Simulation summary

crystal; system; functional; r(H–N) for the bond formed, product structure [Å]
clean TiN(100) surface; "reaction C2H5S* → C2H4 + S* + H* at a full inhibitor layer of ethanethiol (bound by EtSH → C2H5S* + ½ H2; 5.0 per nm²), in-plane cell area 1.78 nm²"; r2SCAN+rVV10; 1.04